Within RPBE, a neutral Y vacancy (site 2 of 2) in Y2Sc3AlN6 (P3m1) (36-atom cell, from the pure elements) (remark: doubtful: it includes the strain energy of another functional's geometry) is found to have an E_form of 7.47 eV.
Within MACE-MPA-0 (machine-learned potential), a neutral nitrogen monovacancy (site 6 of 6) in Y2Sc3InN6 (Pm) (36-atom cell, from the pure elements) is found to have an E_form of 2.42 eV.